Simulation summary

clean copper (111) surface, inhibitor layer of butyl(dimethylamino)dimethylsilane (bound by SiMe2(nBu)(NMe2) → SiC8H20N* + ½ H2), in-plane cell area 1.48 nm², areal density of 0.7 molecules/nm²
functional: r²SCAN+rVV10
average C-Cu bond length to the surface: 2.24 Å
average N-Cu bond length to the surface: 2.21 Å
average Bader partial charge of the largest surface-bound fragment of a molecule: -0.37 e
change in surface dipole moment per simulation cell from the uninhibited surface (positive when its positive end faces outward): 0.83 e Å